gaseous C2F6 (name: hexafluoroethane) was studied in binary-encounter-Bethe (BEB) theory on Hartree-Fock orbitals with an ωB97M-V threshold (remark: not checked against measurements; its ionization threshold is unsure), where its electron energy at the ionization cross section maximum equals 130 eV.
Within scalar-relativistic r2SCAN, an isolated neutral V–Nb atom pair (lowest electronic state found, spin-unrestricted) (remark: spin-contaminated, so the true ground state's may differ) is found to have a number of excess majority-spin electrons at a distance of 1.8 Å of 0.00.
the surface reaction AlBrI_ads → AlI_ads + Br_ads on Al3Sc(111), Al/Sc termination was studied in optB88-vdW//rev-vdW-DF2 (remark: this method puts whole depositions too far uphill), where its reaction energy for separately adsorbed reactants and products equals -0.10 eV.
Within B3LYP-D4/C-PCM, the first transition state in the aqueous cleavage of the Ga-P bond of Ga(OH)2(H2O)-PH2 (a cluster model of GaP) by OH⁻ (4 further explicit waters, etchant at 1 mol/L, hydrolysis; at this point: Ga-O forms and Ga-P breaks) (remark: the vibrations don't confirm a saddle) is found to have an interatomic distance r(Ga-P) for the bond to the departing group of 3.701 Å, a magnitude of the unstable-mode frequency of 19 1/cm, a forming Ga–O bond distance of 1.951 Å and an angle between the incoming and leaving groups at the reaction center of 161 deg.
A Ga atom (bonded to 4 O at 1.78 to 1.87 Å) in a-InGaZnO4 cooled at a rate of 270 × 10¹² K/s (defect-free, quenched sample 7) was studied in LAK on r2SCAN geometries (remark: such values missed their lab check; a learned potential made the glass), where its ⁷¹Ga QCC (C_Q) equals 17.1 MHz.
Within LAK on r2SCAN geometries, an O atom (bonded to 1 In and 3 Zn; 3.88 Å from the defect) at interstitial H (charge -1; as a hydroxyl; nearest metals Zn at 2.2 Å, In at 2.4 Å, Zn at 2.5 Å, In at 2.6 Å and Zn at 2.6 Å) in amorphous In-Zn oxide (In:Zn = 1:3) (remark: such values missed their lab check; a learned potential made the glass; it may ionize in a larger cell; metals trap two of the electrons, and in HSE06 such forms are almost never as stable as charge +1; includes a lasting rearrangement of the glass; the sign means little, as η is near 1) is found to have an oxygen-17 quadrupolar coupling C_Q of -2.49 MHz.
electron-impact ion-pair formation from gas-phase Mo(CF3)F5 giving rearranged Mo(CF3)F4⁺ and F⁻ was studied in ωB97M-V//ωB97X-D3(BJ) (remark: not checked against measurements), where its thermochemical threshold at 0 K equals 9.05 eV.
One triplet O2 molecule in a-SiO2 (at one cell's bottleneck, in a ring of 7 Si and 7 O atoms, centred 2.25 Å from the nearest atom of the undisturbed glass, closest contact O to O 2.52 Å, at the transition state) was studied in r2SCAN+rVV10 (remark: a learned potential made the glass; the search can miss sites where the gas takes an electron or reacts), where its highest harmonic vibrational wavenumber of the guest in the rigid glass equals 1630 1/cm, its 2nd highest harmonic frequency of the guest (host atoms fixed) equals 250 1/cm, its 3rd highest harmonic eigenfrequency of the guest with the glass immobilised equals 230 1/cm, its harmonic vibrational frequency of the guest's 4th highest mode with the glass atoms frozen equals 200 1/cm and its harmonic vibrational frequency of the guest's 5th highest mode with the glass atoms frozen equals 180 1/cm.
gaseous CoClBr2 (name: dibromochlorocobalt) was studied in ωB97M-V without VV10//ωB97X-D3(BJ), where its electric dipole moment equals 0.36 D.
Within harmonic transition-state theory on rev-vdW-DF2, the reaction Ru(CH2CHCHCH)(CO)3* → Ru(CO)3* + CH2CHCHCH* on Ru(0001) (remark: this method missed its lab check on barriers; the barrier may be far too high, as the path may not begin at the reactant's lowest pose) is found to have a lg(k_fwd/s⁻¹) at 200 °C of 7.6, a lg(k_fwd/s⁻¹) at 300 °C of 8.8, a lg(k_fwd/s⁻¹) at 400 °C of 9.6 and a log10 of the reverse rate constant in s⁻¹ at 300 °C, per site at unit coverages of 7.4.
Within r2SCAN+rVV10, 1L MoS2, adsorbed oxygen at an areal density of 11.5 atoms/nm² (1.40 nm² cell) (remark: a rebuilt layer, which a real surface needn't reach) is found to have a shift of the vacuum level from the unmodified surface, relative to the potential deep in the slab of 1.30 eV.
polar orthorhombic (Pca21) HfO2 ((011) film at 0% biaxial strain, uniform polarization reversal with oxygen crossing the cation planes, through Pbcm) was studied in DFT-PBEsol (remark: the same calculation in r2SCAN+rVV10 missed its lab check; real films switch at far lower fields), where its homogeneous-switching coercive field from the path's steepest slope, forward equals 18.2 MV/cm and its backward intrinsic coercive field (maximum-slope estimate from the switching path) equals 18.2 MV/cm.
Within r2SCAN+rVV10//rev-vdW-DF2, CH2CNH* → CH2CN* + H* on the Si-terminated NiSi2(111) surface (remark: not checked against measurements) is found to have a reaction energy for separately adsorbed reactants and products of 0.38 eV.
the loss of one Si atom from adsorbed SiOH to the Mo(321) surface, leaving OH* and Si* was studied in rev-vdW-DF2 (remark: not checked against measurements), where its reaction energy for separately adsorbed reactants and products equals -0.97 eV.
rhombohedral lithium niobate [#161] (LiNbO3-type structure, in tension along [10-10], other stresses relaxed) was studied in RPBE, where its true stress σ at a tensile strain of 5.6% equals 4.06 GPa, its true stress σ at a tensile strain of 6.2% equals 3.85 GPa and its true stress σ at a tensile strain of 7.5% equals 3.54 GPa.
Within DFT-r2SCAN, O_Si at the (110) APB in cubic silicon carbide [#216] (after sliding sideways from the ideal structure, charge 0) is found to have a dNN(O), site closest to fault plane of 1.511 Å, a dNN(O) far from the fault of 1.554 Å and a defect relaxation volume away from the fault, in the bulk-like region of 1.2 Å^3.
Within PBE0-D3(BJ)//ωB97X-D3(BJ), the gas-phase DEA channel MoCl2(CO)3 + e⁻ → MoCl2(CO)2⁻ + CO (remark: not checked against measurements; a ground state's spin is unsure) is found to have a thermochemical threshold at 0 K of -1.80 eV.
Within HSE06 + transition-state theory with r2SCAN prefactors, interstitial H in amorphous Ga-Zn oxide (Ga:Zn = 1:5) (150-atom sample no. 1) (remark: a learned potential made the glass; the activation energy is too high, to judge by measurements) is found to have a log10 D_eff [cm²/s] (T = 100 °C, EF = CBM, trapping at q = -1) of -19.8, a log10 D_eff [cm²/s] (T = 200 °C, EF = CBM, trapping at q = -1) of -15.7, a log10 D_eff [cm²/s] (T = 300 °C, EF = CBM, trapping at q = -1) of -13.1 and a log10 D_eff [cm²/s] (T = 400 °C, EF = CBM, trapping at q = -1) of -11.2.
Within ωB97M-V//ωB97X-D3(BJ), the gas-phase EI fragmentation GeOI + e⁻ → [GeO]⁺ + I + 2e⁻ (remark: not checked against measurements; unsure, as CCSD(T) disagrees) is found to have a thermochemical threshold at 0 K of 10.90 eV.
Within harmonic transition-state theory on optB88-vdW//rev-vdW-DF2, the surface reaction SiCl3F* → SiCl2F* + Cl* on the Si-terminated IrSi(011) surface (axes b < a < c) (remark: the same calculation in rev-vdW-DF2 missed its lab check on barriers) is found to have a lg(k_fwd/s⁻¹) at 200 °C of 3.3, a lg(k_fwd/s⁻¹) at 300 °C of 4.9, a lg(k_fwd/s⁻¹) at 400 °C of 6.0, a log10 of the reverse rate constant in s⁻¹ at 300 °C, per site at unit coverages of -8.1 and a base-10 logarithm of the reactive sticking coefficient at 300 °C of -7.0.
Within DFT-r2SCAN, Lu-substituted AlN in the zinc blende structure, with a Lu cation site fraction of 33.3% (stress-free, one quasi-random Al32Lu16N48 cell) (remark: not checked against measurements) is found to have an energy above the wurtzite phase of 96.4 meV per formula unit.
Within r2SCAN-D4/SMD//B3LYP-D4 with no outer waters and a literature proton hydration energy, the aqueous half-reaction [Co(CH2N5)(H2O)5]²⁺ + e⁻ ⇌ [Co(CH2N5)(H2O)5]⁺ (ligand, in any protonation state: 5-aminotetrazolate) (remark: the same calculation in ωB97M-V/SMD missed its lab check; the method's mean absolute error on like measurements is 0.26 V; a ligand is largely a radical, so the oxidation state is only formal) is found to have a standard potential E° vs. SHE of 1.32 V.
Within HSE06 on r2SCAN geometries, an H atom (neighbours In at 2.03 Å (which has 5 O); nearest O at 2.65 and 2.72 Å; H at 0.930 Å) at an O vacancy holding two H (charge +1; as H2; the missing O was bonded to 2 In, 1 Ga and 1 Zn; nearest metals Zn at 2.3 Å, In at 2.3 Å, In at 2.5 Å, Ga at 2.5 Å and In at 3.3 Å) in amorphous In-Ga-Zn oxide (In:Ga:Zn = 1:2:1) (remark: a learned potential made the glass; this form is never the stable one in HSE06) is found to have an integrated s spin density within the atom's PAW sphere of 0.061 electrons.
An O atom (neighbours Ga at 2.05 Å (which has 6 O), In at 2.13 Å (6 O), In at 2.15 Å (5 O), In at 2.19 Å (6 O)) in amorphous multicomponent oxide with In, Ga and Zn cations in a mole ratio of 10:1:1 (defect-free, quenched sample 3, 1 eV broadening, energy scale calibrated to ZnO's measured peak) was studied in r2SCAN with a full core hole (remark: not checked against measurements; a learned potential made the glass), where its oxygen K-edge photoabsorption cross section at peak 1 of 3 equals 1.02 Mb, its O K-edge absorption cross section at the 2nd of 3 peaks equals 0.77 Mb and its σ_peak (O K-edge XAS, peak 3 of 3) equals 0.80 Mb.